According to GGA-PBE, AlAs₂Ga₂InN₂ (No. 7) ((2+2) SL) has an average bond length from In to its 3 closest atoms of 2.393 Å and an average bond length from Al to its 3 closest atoms of 1.996 Å.